| compound | system | method | remark | result |
|---|---|---|---|---|
| α-cristobalite SiO2(101) with 4.9 single silanols per nm² | surface O atom (bonded to Si, and to Si of the adsorbate; 0.4 Å below the adsorbate-free surface's top heavy atom) beside the adsorbed product of the step O-SiMe3* + H → O-SiMe2(CH2)* + H2 (earlier: SiMe3(NMe2) binds at O-H and loses NMe2 as HNMe2), coverage 0.61 per nm² | r2SCAN on r2SCAN+rVV10 geometries | the product may have lower forms | Q_Bader of O (ground state) -1.64 e; O Bader charge (core-hole state, incl. hole charge) -0.92 e |
| am-Al2O3 with a surface OH concentration of 7.2 per nm² | O atom (in CHO2; bonded to C; accepting an H bond from O) of reacted HCOOH (split into CHO2 (on Al) and H (on O)), at a coverage of 0.90/nm² | r2SCAN on r2SCAN+rVV10 geometries | one small patch, and a learned potential made the glass; the surface is metastable, as it has a lower form; other products may be lower | Q_Bader of O (ground state) -1.24 e; O Bader charge (core-hole state, incl. hole charge) -0.69 e; extra electrons in the adsorbate's Bader volumes with the core hole relative to the ground state (overestimate of charge transfer) 0.15 |